Simulation summary

cubic ordered AlSb0.75As0.25 (P-43m), Cl in an interstitial position (Cl_{i}), an ordered alloy by r²SCAN+rVV10 -> distance from the Cl atom to its nearest neighbour, Al (charge +1) 2.26 Å